Calculated properties

1. cubic Pt₇Cu (space group Fm3̄m, #225), Rh_Pt defect (next to 12 Pt), 1 in every 28 substituted: HSEsol average DOS within approximately ±0.4 eV of the Fermi level 0.830 states/eV per atom
2. tetragonal ScNi₂Au (space group P4/mmm, #123): DFT-HSE06 (remark: doubtful) average DOS within approximately ±0.4 eV of the Fermi level 0.251 states/eV per atom
3. CuIn (space group P63/mmc), Ge substituting for In, 1 in 12: r2SCAN+D3(BJ)+SOC (remark: doubtful: the cells may differ in a second way, such as a distortion that only some of them made, so their differences needn't come from the stated change) average DOS within approximately ±0.4 eV of the Fermi level 0.304 states/eV per atom
4. Ba2YMoO6 (space group Fm-3m), Co substituting for Y, 1 in 4: DFT-PBEsol average DOS within approximately ±0.4 eV of the Fermi level 0.336 states/eV per atom, DOS spin polarization near E_F -10.79 %, M_tot per cell 1.555 μ_B, largest local spin magnetic moment μ_spin 2.276 μ_B
5. tetragonal RhCu₂Al₃ (space group P4/mmm, #123): DFT-PBEsol average DOS within approximately ±0.4 eV of the Fermi level 0.328 states/eV per atom
6. MoReS3Te (space group Pm): optB88-vdW average DOS within approximately ±0.4 eV of the Fermi level 0.472 states/eV per atom
7. rhombohedral Nb₅C₄N (space group R3̄m, #166), Se_N defect, 1 in every 4 substituted: DFT-HSE06 average DOS within approximately ±0.4 eV of the Fermi level 0.291 states/eV per atom
8. LaYSbO2 (space group I4mm), N substituting for O, 1 in 10: DFT-r2SCAN average DOS within approximately ±0.4 eV of the Fermi level 0.167 states/eV per atom
9. quadruple perovskite CaCu₃Mn₄O₁₂ (space group Im3̄, #204), V_O× defect, 40-atom supercell: DFT-PBEsol average DOS within approximately ±0.4 eV of the Fermi level 0.222 states/eV per atom, DOS spin polarization near E_F 11.33 %, M_tot per cell 19.94 μ_B, largest local spin magnetic moment μ_spin 2.620 μ_B
10. hexagonal Zr₃Ti₃GaSb₂ (space group P6̄2m, #189): DFT-HSE06 average DOS within approximately ±0.4 eV of the Fermi level 0.287 states/eV per atom
11. Ba3Sn8Bi (space group P3m1), Pb substituting for Sn (next to 6 Sn), 4.17% Pb: r2SCAN+SOC average DOS within approximately ±0.4 eV of the Fermi level 0.436 states/eV per atom
12. monoclinic SnPb₃O₈ (space group Pm, #6): PBEsol+D3 average DOS within approximately ±0.4 eV of the Fermi level 0.479 states/eV per atom
13. orthorhombic RuNi₃Si₈ (space group Fmmm, #69), Ga_Si defect, 1 in every 16 substituted: optB88-vdW average DOS within approximately ±0.4 eV of the Fermi level 0.267 states/eV per atom
14. LaYRu2Si2 (space group P4mm), Gd substituting for Y, 1 in 4: DFT-r2SCAN average DOS within approximately ±0.4 eV of the Fermi level 0.612 states/eV per atom, DOS spin polarization near E_F -1.04 %, M_tot per cell 7.944 μ_B, largest local spin magnetic moment μ_spin 6.894 μ_B
15. trigonal Nb₃WCN₃ (space group P3m1, #156): DFT-PBEsol average DOS within approximately ±0.4 eV of the Fermi level 0.181 states/eV per atom
16. CaPd2Ag4 (space group I4/mmm), neutral Pd-on-Ag antisite, 28-atom cell: HISS average DOS within approximately ±0.4 eV of the Fermi level 0.240 states/eV per atom
17. orthorhombic Sr₂PdCuAs₂ (space group Amm2, #38): DFT-r2SCAN average DOS within approximately ±0.4 eV of the Fermi level 0.292 states/eV per atom
18. alpha′-Ag₃In (space group Pm3̄m, #221), Li_In defect, 1 in every 8 substituted: DFT (LDA) average DOS within approximately ±0.4 eV of the Fermi level 0.289 states/eV per atom
19. tetragonal K₂TiFeO₆ (space group P4mm, #99), V_Fe× defect, 40-atom supercell: DFT-r2SCAN (remark: doubtful) average DOS within approximately ±0.4 eV of the Fermi level 0.141 states/eV per atom, DOS spin polarization near E_F 63.95 %, M_tot per cell 4 μ_B
20. cubic PdSe₂, substitutional vanadium on the Pd site, 1 in every 8 substituted: TASK average DOS within approximately ±0.4 eV of the Fermi level 0.585 states/eV per atom
21. tetragonal Ti₈N₄O (space group P4̄m2, #115), C_N defect (site 2 of 3), 1 in every 8 substituted: DFT-r2SCAN average DOS within approximately ±0.4 eV of the Fermi level 0.572 states/eV per atom
22. rhombohedral Y₈CTe₃S₃ (space group R3̄m, #166), V_Te× defect, 30-atom supercell: optPBE-vdW average DOS within approximately ±0.4 eV of the Fermi level 0.506 states/eV per atom
23. tetragonal Zr₁₂In₃Ga (space group P4/mmm, #123), V_In× defect (site 2 of 2), 32-atom supercell: DFT-PBEsol average DOS within approximately ±0.4 eV of the Fermi level 0.983 states/eV per atom
24. RhCoCu2Al6 (space group P3m1), neutral Rh-on-Al antisite (next to 6 Al, 3 Co, 1 Cu and 1 Rh), 30-atom cell: r2SCAN+rVV10 average DOS within approximately ±0.4 eV of the Fermi level 0.425 states/eV per atom